{"formula": "HgMg2Te3", "sg": "Cc, monoclinic", "xc": "r2SCAN", "K0 [GPa]": 38}
{"formula": "Hf3LiS6", "sg": "P-3m1, trigonal", "xc": "rev-vdW-DF2", "atomic volume [Å^3/atom]": 20.0}